Calculated properties

[r2SCAN+rVV10] tetragonal CaMn2As2 in No. 139: computed least direct gap = 0.83 eV
[r2SCAN] rhombohedral Mg5Tl in No. 146: density = 3.84 g/cm³, energy above competing phases = 50 meV/atom, cohesive energy = 1.76 eV/atom, states at Fermi level = 0.40 per eV per atom